## MoC2 [P63/mmc]
vdW-DF results
remark: doubtful: it includes the strain energy of another functional's geometry
formation energy: 0.97 eV per atom

## ordered WReS1.5Te2.5 [Pm]
rev-vdW-DF2 results
average distance from the Re site to its 6 nearest neighbors: 2.616 Å

## wurtzite AlSb [P63mc]
DFT-LDA results
polycrystalline shear modulus in the Voigt-Reuss-Hill approximation: 29.59 GPa
VRH Young's modulus: 75.57 GPa
elastic constant C11: 100.0 GPa
elastic constant C12: 39.16 GPa
elastic constant C13: 28.22 GPa
measured: AlSb (F-43m): Young's modulus 83 GPa (polycrystal, 298 K); AlSb (zincblende, F-43m): shear modulus 31.1 GPa (isotropic polycrystal average)

## Si2As2O [Cmc21]
GGA-PBE results
volume per atom: 21.0 Å³/atom

## MnTe [Cmc21], under uniaxial strain of +1.5% in the [010] direction, other dimensions fixed
HSEsol results
maximum local spin moment: 4.402 Bohr magnetons
measured: unstrained MnTe (NiAs type, P63/mmc): ordered moment 5 μB (for Mn)

## Na2IrO3 [C2/m], +2.25% [100] uniaxial strain
SevenNet-l3i5 (machine-learned potential) results
volume per atom: 11.9 Å³/atom

## ZrSn2S6 [C2/m], -0.75% biaxial strain in the (001) plane
r2SCAN+D3(BJ) results
directional harmonic mean hole mass ⟨1/mh*⟩⁻¹: 1.156 mₑ
E_strained − E_unstrained: 1.357 meV per atom
half-trace of the in-plane stress tensor (compression negative): -1.205 GPa

## cubic perovskite CsHgF3 [Pm-3m], +1.2% biaxial strain in the (001) plane
r²SCAN results
theoretical smallest direct gap: 3.175 eV